cleavage of the SbF₂–H bond in gas-phase SbHF₂
functional: ωB97M-V//ωB97X-D3(BJ)
remark: not checked against measurements
bond dissociation energy at 0 K: 2.67 eV

the gas-phase dissociation SiCpF3 → SiCpF2 + F
functional: ωB97M-V//ωB97X-D3(BJ)
remark: not checked against measurements
bond dissociation energy at 0 K: 6.99 eV

GeH₂ + CF₃ dissociation channel of the isolated GeH₂(CF₃) molecule
functional: CCSD(T)//ωB97X-D3(BJ)
remark: not checked against measurements
bond dissociation energy at 0 K: 2.09 eV

gas-phase dissociation GeCl2(OMe2) → GeCl(OMe2) + Cl
functional: PBE0-D3(BJ)//ωB97X-D3(BJ)
remark: not checked against measurements
bond dissociation energy at 0 K: 4.11 eV

gas-phase dissociation GaMe(dmae) → GaMe + dmae, dmae: 2-dimethylaminoethoxo
functional: ωB97M-V//ωB97X-D3(BJ)
remark: not checked against measurements
bond dissociation energy at 0 K: 2.75 eV

gas-phase dissociation AlMe2(AsH3) → AlMe2 + AsH3
functional: r2SCAN-D4//ωB97X-D3(BJ)
remark: not checked against measurements
bond dissociation energy at 0 K: 0.37 eV

cleavage of the InHCl–F bond in gas-phase InHFCl
functional: r2SCAN-D4//ωB97X-D3(BJ)
remark: not checked against measurements
bond dissociation energy at 0 K: 4.73 eV

the gas-phase dissociation SiF3(OiPr) → SiF2(OiPr) + F
functional: B2GP-PLYP-D3(BJ)//ωB97X-D3(BJ)
remark: not checked against measurements
bond dissociation energy at 0 K: 6.98 eV

the gas-phase dissociation GaH(OiPr) → GaH + OiPr
functional: ωB97M-V//ωB97X-D3(BJ)
remark: not checked against measurements
bond dissociation energy at 0 K: 2.29 eV

cleavage of the C₂H₃–H bond in gas-phase C₂H₄, parent molecule: ethylene
functional: ωB97M-V//ωB97X-D3(BJ)
remark: not checked against measurements
bond dissociation energy at 0 K: 4.70 eV

cleavage of the CH₂F–I bond in gas-phase CH₂FI
functional: B2GP-PLYP-D3(BJ)//ωB97X-D3(BJ)
remark: not checked against measurements
bond dissociation energy at 0 K: 2.17 eV

cleavage of the MoCl(OH)–Cl bond in gas-phase MoCl₂(OH)
functional: ωB97M-V//ωB97X-D3(BJ)
remark: not checked against measurements
bond dissociation energy at 0 K: 4.16 eV

gas-phase dissociation Ru(MeCp)(NH2) → Ru(NH2) + MeCp
functional: B2GP-PLYP-D3(BJ)//ωB97X-D3(BJ)
remark: not checked against measurements
bond dissociation energy at 0 K: 4.84 eV

gas-phase dissociation ZnMeBr → ZnBr + CH3
functional: ωB97M-V//ωB97X-D3(BJ)
remark: not checked against measurements
bond dissociation energy at 0 K: 3.17 eV

gas-phase dissociation Te(OMe)2 → Te(OMe) + OCH3
functional: r2SCAN-D4//ωB97X-D3(BJ)
remark: not checked against measurements
bond dissociation energy at 0 K: 2.16 eV

SiH₃ + OH dissociation channel of the isolated SiH₃(OH) molecule
functional: B2GP-PLYP-D3(BJ)//ωB97X-D3(BJ)
remark: not checked against measurements
bond dissociation energy at 0 K: 5.20 eV